DFT results

## step Mo(CO)6* + O* → Mo(CO)5* + CO2* on Mo(110) with a preadsorbed O coverage of 4.6 nm⁻², in-plane cell area 1.75 nm²
harmonic transition-state theory on RPBE//rev-vdW-DF2 results
remark: the barrier may be too high, as the path starts above the reactants' lowest state; may be too fast, as any rise to the separated fragments isn't counted
log10 of the forward rate constant in s⁻¹ (200 °C, per site at unit coverages): -9.5
log10 of the forward rate constant in s⁻¹ (300 °C, per site at unit coverages): -5.6
log10 of the forward rate constant in s⁻¹ (400 °C, per site at unit coverages): -2.9

## reaction CCHCHCHCHC* → CHCHCHC* + CHC* on Ru/Si-terminated CsCl-type RuSi(110)
harmonic transition-state theory on r²SCAN+rVV10//rev-vdW-DF2 results
remark: the same calculation in rev-vdW-DF2 missed its lab check on barriers
log10 of the forward rate constant in s⁻¹ (200 °C): -1.6
log10 of the forward rate constant in s⁻¹ (300 °C): 1.0
log10 of the forward rate constant in s⁻¹ (400 °C): 2.8
log10 of the backward rate constant in s⁻¹ (300 °C, per site at unit coverages): 6.1

## H2O* + Cl* → HCl* + OH* on the Mo/N-terminated β-Mo2N(001) surface
harmonic transition-state theory on rev-vdW-DF2 results
remark: this method missed its lab check on barriers; a lower minimum lies just before the saddle
log10 of the forward rate constant in s⁻¹ (200 °C, per site at unit coverages): -0.1
log10 of the forward rate constant in s⁻¹ (300 °C, per site at unit coverages): 2.2
log10 of the forward rate constant in s⁻¹ (400 °C, per site at unit coverages): 3.8

## direct dissociation of CF* to adsorbed C and adsorbed F over Co(0001)
harmonic transition-state theory on RPBE//rev-vdW-DF2 results
log10 of the forward rate constant in s⁻¹ (200 °C): -1.0
log10 of the forward rate constant in s⁻¹ (300 °C): 1.4
log10 of the forward rate constant in s⁻¹ (400 °C): 3.2
log10 of the backward rate constant in s⁻¹ (300 °C, per site at unit coverages): 1.7

## bond scission of adsorbed CH2CCCH2CHC that gives CH2CCCHCHC* and H* on iridium (211)
harmonic transition-state theory on r²SCAN+rVV10//rev-vdW-DF2 results
remark: the same calculation in rev-vdW-DF2 missed its lab check on barriers
log10 of the forward rate constant in s⁻¹ (200 °C): 3.0
log10 of the forward rate constant in s⁻¹ (300 °C): 4.9
log10 of the forward rate constant in s⁻¹ (400 °C): 6.2
log10 of the backward rate constant in s⁻¹ (300 °C, per site at unit coverages): -0.1

## reaction Ru(acac)* + H* → Ru* + Hacac* on Ru(10-11), Hacac: acetylacetone (enol), acac: acetylacetonate
harmonic transition-state theory on optB88-vdW//rev-vdW-DF2 results
remark: the same calculation in rev-vdW-DF2 missed its lab check on barriers; close to its periodic image, so may depend on the cell's size; the saddle is only one stage's, and another may be higher; DFT didn't follow the whole path
log10 of the forward rate constant in s⁻¹ (200 °C, per site at unit coverages): -3.7
log10 of the forward rate constant in s⁻¹ (300 °C, per site at unit coverages): -0.8
log10 of the forward rate constant in s⁻¹ (400 °C, per site at unit coverages): 1.3
log10 of the backward rate constant in s⁻¹ (300 °C, per site at unit coverages): 6.1

## the reaction Al(Me-amd)(C2H5)* → Al(C2H5)* + Me-amd* on Al/Rh-terminated RhAl(110), Me-amd: N,N'-dimethylacetamidinate
harmonic transition-state theory on rev-vdW-DF2 results
remark: this method missed its lab check on barriers
log10 of the forward rate constant in s⁻¹ (200 °C): 8.5
log10 of the forward rate constant in s⁻¹ (300 °C): 9.1
log10 of the forward rate constant in s⁻¹ (400 °C): 9.6
log10 of the backward rate constant in s⁻¹ (300 °C, per site at unit coverages): 10.6

## splitting of SiI2OCH3* into CH3O* and SiI2* on the NbSi2(10-12) surface with silicon as the outermost layer
harmonic transition-state theory on RPBE//rev-vdW-DF2 results
log10 of the forward rate constant in s⁻¹ (200 °C): 11.6
log10 of the forward rate constant in s⁻¹ (300 °C): 11.8
log10 of the forward rate constant in s⁻¹ (400 °C): 11.9

## the reaction Co(iPr-amd)2* → Co(CH3CH(CH3)NC(CH2)NCH(CH3)CH3)(iPr-amd)* + H* on Si-terminated CoSi2(111), iPr-amd: N,N'-diisopropylacetamidinate
harmonic transition-state theory on RPBE//rev-vdW-DF2 results
remark: may be bound too weakly, as this method favours another spin; the reactant is unbound in this method, so this means little
log10 of the forward rate constant in s⁻¹ (200 °C): 3.4
log10 of the forward rate constant in s⁻¹ (300 °C): 5.0
log10 of the forward rate constant in s⁻¹ (400 °C): 6.1

## the reaction HCO* → CO* + H* on Si-terminated hexagonal MoSi2(10-11)
harmonic transition-state theory on rev-vdW-DF2 results
remark: this method missed its lab check on barriers; the saddle has no imaginary mode on a rigid slab; a much lower path may exist; the saddle is mainly another motion than the bond's breaking
log10 of the forward rate constant in s⁻¹ (200 °C): 1.1
log10 of the forward rate constant in s⁻¹ (300 °C): 3.3
log10 of the forward rate constant in s⁻¹ (400 °C): 4.9
log10 of the backward rate constant in s⁻¹ (300 °C, per site at unit coverages): 0.8

## bond scission of adsorbed BHCl that gives BH* and Cl* on tungsten (110)
harmonic transition-state theory on rev-vdW-DF2 results
remark: this method missed its lab check on barriers
log10 of the forward rate constant in s⁻¹ (200 °C): 8.2
log10 of the forward rate constant in s⁻¹ (300 °C): 8.9
log10 of the forward rate constant in s⁻¹ (400 °C): 9.4
log10 of the backward rate constant in s⁻¹ (300 °C, per site at unit coverages): 2.3

## AlH2F(ads) → AlHF(ads) + H(ads) on Al-terminated RuAl(100)
harmonic transition-state theory on rev-vdW-DF2 results
remark: this method missed its lab check on barriers
log10 of the forward rate constant in s⁻¹ (200 °C): 2.6
log10 of the forward rate constant in s⁻¹ (300 °C): 4.5
log10 of the forward rate constant in s⁻¹ (400 °C): 5.9
log10 of the backward rate constant in s⁻¹ (300 °C, per site at unit coverages): 8.5
log10 of the reaction probability per collision from the gas (300 °C): 0.0

## bond scission of adsorbed HCOO that gives CO2* and H* on nickel (111)
harmonic transition-state theory on r²SCAN+rVV10//rev-vdW-DF2 results
remark: the same calculation in rev-vdW-DF2 missed its lab check on barriers
log10 of the forward rate constant in s⁻¹ (200 °C): 4.7
log10 of the forward rate constant in s⁻¹ (300 °C): 6.2
log10 of the forward rate constant in s⁻¹ (400 °C): 7.2
log10 of the backward rate constant in s⁻¹ (300 °C, per site at unit coverages): 7.2

## the reaction CHNH* → CH* + NH* on Al-terminated Al3Ta(110)
harmonic transition-state theory on RPBE//rev-vdW-DF2 results
log10 of the forward rate constant in s⁻¹ (200 °C): 2.1
log10 of the forward rate constant in s⁻¹ (300 °C): 3.9
log10 of the forward rate constant in s⁻¹ (400 °C): 5.3
log10 of the backward rate constant in s⁻¹ (300 °C, per site at unit coverages): -1.1

## Sc(C2H5)Cl2* → ScCl2* + C2H5* on Al/Sc-terminated Al3Sc(111)
harmonic transition-state theory on RPBE//rev-vdW-DF2 results
remark: a stray imaginary mode, so a lower structure may lie near
log10 of the forward rate constant in s⁻¹ (200 °C): 6.7
log10 of the forward rate constant in s⁻¹ (300 °C): 7.8
log10 of the forward rate constant in s⁻¹ (400 °C): 8.6
log10 of the backward rate constant in s⁻¹ (300 °C, per site at unit coverages): 9.3

## the reaction CH3CHCH* → CH2CHCH* + H* on Si-terminated tetragonal WSi2(112)
harmonic transition-state theory on optB88-vdW//rev-vdW-DF2 results
remark: the same calculation in rev-vdW-DF2 missed its lab check on barriers
log10 of the forward rate constant in s⁻¹ (200 °C): 5.2
log10 of the forward rate constant in s⁻¹ (300 °C): 6.3
log10 of the forward rate constant in s⁻¹ (400 °C): 7.1
log10 of the backward rate constant in s⁻¹ (300 °C, per site at unit coverages): 4.9